## Cs2YAgF6 (Fm-3m)
DFT (PBE) results
static dielectric constant: 13.6

## YAlO3 (R32), at 6 GPa
DFT (PBEsol) results
static dielectric constant: 17.4
experiment: YAlO3 (Pnma) at ambient pressure: static permittivity 16 (300 K, at 10 GHz)